According to DFT-r2SCAN, the (0001) IrRu₃Y₂ surface in P6₃/mmc, No. 194 (top layer a half-occupied layer of Ir, then Y) has an outer atoms move out from slab middle (Ir) of -0.24 Å.
At the DFT-r2SCAN level, the (100) surface of Hf4TiN5 in I4/m (ending in HfN over HfN and TiN) shows an outer atoms move out from slab middle (N) of 0.00 Å and an outer atoms move out from slab middle (Hf) of -0.12 Å.
According to DFT-r2SCAN, the (101̄0) facet of lithium niobite (NbLiO₂) (top layer Nb (out of NbO₂), then 2 O (out of NbO₂) and 2 Li) has an outer atoms move out from slab middle (Nb) of -0.11 Å.
At the DFT-r2SCAN level, the (110) NbO₂ surface in I4₁/a, No. 88 (top layer O, then O and Nb) shows an outer atoms move out from slab middle (O) of -0.18 Å.
According to DFT-r2SCAN, the (001) surface of CaMgGe2O6 in C2/c (ending in O over O, O and Ge) has an outer atoms move out from slab middle (O) of -0.56 Å.
At the DFT-r2SCAN level, the (011) CaCN₂ surface in Pnma, No. 62 (top layer N, then CaC) shows an outer atoms move out from slab middle (N) of -0.24 Å.
According to DFT-r2SCAN, the (111̄) V₂S₃ surface in P1̄, No. 2 (top layer 3 S, then 4 V) has an outer atoms move out from slab middle (S) of 0.04 Å.
At the r2SCAN+rVV10 level, the (201̄) SnY₂Se₄ surface in C2/m, No. 12 (top layer Se, then Y) shows an outer atoms move out from slab middle (Se) of 0.13 Å.
According to DFT-r2SCAN, the (110) CdLi₂SiO₄ surface in Pmn2₁, No. 31 (top layer Cd, then O) has an outer atoms move out from slab middle (Cd) of -0.29 Å.
At the DFT-r2SCAN level, the (111) cubic Al₃Ti surface (top layer Al3Ti, then Al3Ti) shows an outer atoms move out from slab middle (Ti) of -0.14 Å and an outer atoms move out from slab middle (Al) of 0.18 Å.
At the DFT-r2SCAN level, the (001) surface of Sc3SeS2 in Immm (ending in half a plane of ScSe over S) shows an outer atoms move out from slab middle (Sc) of -0.40 Å and an outer atoms move out from slab middle (Se) of 0.17 Å.
At the DFT-r2SCAN level, the (110) beta1-Ni₃Si surface (top layer a half-occupied layer of Ni, then NiSi) shows an outer atoms move out from slab middle (Ni) of -0.17 Å.
At the DFT-r2SCAN level, the (101̄1) Mn5Si3-type Y₅Si₃ surface (top layer a half-occupied layer of Y, then Si, Y, YSi, Y, Si and 2 Y) shows an outer atoms move out from slab middle (Y) of -0.33 Å.
At the DFT-r2SCAN level, the (101̄) BaAu₂S₄O₁₆ surface in C2/m, No. 12 (top layer 2 O, then 2 O and S₂O₂) shows an outer atoms move out from slab middle (O) of 0.13 Å.
At the DFT-r2SCAN level, the (101̄0) NiBiTeO₆ surface in P3̄1c, No. 163 (top layer Ni (out of NiTe), then 2 O, 2 O, Te (out of NiTe) and Bi₂O₄) shows an outer atoms move out from slab middle (Ni) of -0.39 Å.
At the DFT-r2SCAN level, the (100) AgPS surface in Pnma, No. 62 (top layer S, then Ag) shows an outer atoms move out from slab middle (S) of 0.09 Å.